DFT results

Compound	Symmetry	System	Functional	Ionization potential from the HSE06 hybrid functional [eV]	E$_{vac}$ − E$_{C}$ (HSE06) [eV]
Ca$_{2}$LaGa$_{3}$HfSi$_{2}$O$_{14}$	C2	(100) facet, against: SiC	HSE06, as a correction to r2SCAN	8.30	2.44